Simulation summary

unsupported (110) nanosheet of 5 cation layers taken from the Pbcn polymorph of TiO2 (isostructural with α-PbO2), indices in the a, b, c = 4.5, 5.5, 4.9 Å setting, adsorbate-free / r²SCAN+rVV10 (remark: the same calculation in HSE06 missed its lab check; the k-mesh can miss a band edge) / bulk-referenced ionization potential (average of the two surfaces): 7.52 eV
amorphous mixed oxide of indium, gallium and zinc in the atomic proportions 1:3:2, O atom (bonded to 1 In, 1 Ga and 1 Zn; 3.08 Å from the defect) at an O vacancy holding one H (charge +1; as H on metal; the missing O was bonded to 1 In and 2 Ga; nearest metals Ga at 1.9 Å, Ga at 1.9 Å, In at 2.7 Å, Zn at 3.4 Å and In at 3.5 Å) / LAK on r²SCAN geometries (remark: such values missed their lab check; a learned potential made the glass) / C_Q(¹⁷O): 4.30 MHz
Cl occupying a Sc site at the coincidence-site-lattice Σ3 (112)[1-10] symmetric tilt boundary in L1_2 Al3Sc, energetically preferred site, 1.64 nm² of boundary area per solute atom / r2SCAN / d_min(Cl-Al) at the Cl solute: 2.63 Å / d_min(Cl-Sc) at the Cl solute: 2.69 Å / q_Bader of the Cl solute: -0.99 e / Voronoi volume V_V of solute Cl: 19.8 Å3
freestanding corundum-type Ga2O3 (α phase, R-3c) nanosheet with (01-12) faces and a thickness of 8 cation layers, hkl in the 5.0 × 5.0 × 13.4 Å cell setting, 3 H2O/27 Å² adsorbed on each face / r²SCAN+rVV10 (remark: not checked against measurements) / mean cation q_Bader (cation layer 1 from the surface, two-face average): 1.98 e / mean cation q_Bader (cation layer 2 from the surface, two-face average): 1.98 e / mean cation q_Bader (cation layer 3 from the surface, two-face average): 1.98 e / mean cation q_Bader (cation layer 4 from the surface, two-face average): 1.98 e
reaction intermediate of AlF3 + AlCl3 → AlClF2 + AlCl2F (ligand exchange, gas phase), 2S+1 = 1, both reactant-side and product-side bonds present / ωB97X-D3(BJ) / S − ΣS(free reactants) at 298 K, 1 bar: -157.2 J/(mol K) / Hirshfeld group charge Q of the atoms originating from the first reactant: -0.09 e
reaction Hdmap* → dmap* + H* on Ni/Si-terminated NiSi(010) (axes b < a < c), Hdmap: 1-dimethylamino-2-propanol, dmap: 1-dimethylamino-2-propoxide / r²SCAN+rVV10//rev-vdW-DF2 (remark: the same calculation in rev-vdW-DF2 missed its lab check) / reaction barrier measured from the adsorbed reactant: 0.01 eV / energy of the activated complex relative to the reactant in the gas phase: -1.65 eV
non-polar orthorhombic (Pbcn) HfO2 with Si on 6.25% of the cation sites, with the dopants filling adjacent cation planes in turn, normal to the polar phase's b axis, Hf30Si2O64 cell at its equilibrium lattice parameters / PBEsol (remark: not checked against measurements) / ΔE relative to the polar Pca2_1 phase: 30.1 meV per formula unit
clean TiN(100) surface, RuO4 adsorbed on a full inhibitor layer of pivalic acid (bound by tBuCOOH → C5H9O2* + ½ H2; 3.9 per nm²), less one molecule per cell,, lateral cell area 1.78 nm², under 10 Pa of gas / transition-state theory on rev-vdW-DF2//r²SCAN+rVV10 (remark: not checked against measurements; its electronic state is in doubt; with estimated vibrations) / lg θ_eq for molecular adsorption at 250 °C, with no reactions considered: 0.0